Calculated properties

mBEEF predicts that the neutral H interstitial in Ir<sub>3</sub>Ni<sub>7</sub> (space group C2/m) (30-atom simulation cell) has a DOS within ~0.4 eV of E<sub>F</sub> of 1.438 states/eV per atom.
HSEsol predicts that BaLa5Sb6 (space group C2/m) has a DOS within ~0.4 eV of E<sub>F</sub> of 0.449 states/eV per atom.
DFT (r2SCAN) predicts that AuAl<sub>7</sub> (space group Fm-3m) has a cell parameter a of 7.984 Å.
DFT-LDA gives a (110)-oriented surface of Zr<sub>3</sub>GaN (space group Cmcm) (9.7 Å thick layer) a calculated electronic band gap of 0.0 eV.
HSE12 predicts that the (101) surface of Nb4ZnSi (space group P4/mcc) (7.8 Å film) has a DOS within ~0.2 eV of E<sub>F</sub> of 0.468 states/eV per atom.
HISS predicts that a (001)-oriented surface of HfNb<sub>2</sub>Sb (space group Cmcm) (3.6 Å thick layer) has a calculated electronic band gap of 0.0 eV.
r2SCAN+rVV10 predicts that Zr5Si2As (space group Fmmm) has a DOS within ~0.4 eV of E<sub>F</sub> of 0.765 states/eV per atom.
LAK predicts that Nb<sub>4</sub>Cr<sub>4</sub>CN<sub>3</sub> (space group Amm2) has a DOS within ~0.4 eV of E<sub>F</sub> of 0.376 states/eV per atom.